Crystal, Case, Functional, Remark, "Core-level Mo 3d5/2 binding energy (from the Fermi level, calibrated to one measured line) [eV]", Core-level Mo 3d5/2 binding-energy shift (relative to the substrate's own line) [eV]
"Mo(110)-(2×1)-O (θ = 1/2, 3-fold hollow sites)", "surface Mo atom (bonded to 2 O and 10 Mo, and to C of the adsorbate; 1.2 Å below the adsorbate-free surface's top heavy atom) beside reacted W(CO)6 (split into C5O5W (on Mo and O) and CO (on Mo)), surface coverage 0.89 nm⁻²", RPBE ΔSCF on r2SCAN+rVV10 geometries, "its lab check passed, but had no case like this; other products may be lower", 228.16, 0.26